Within optB88-vdW, CaLaRh₄In₂ intermetallic (space group P-6m2, no. 187) is found to have a calculated energy gap of 0.00 eV.

Within PBEsol+D3(BJ), Ag₂GeTe₃ (010) (space group Cmc2₁, no. 36) (t_film = 3.8 Å) is found to have a CBM depth below vacuum of 3.87 eV.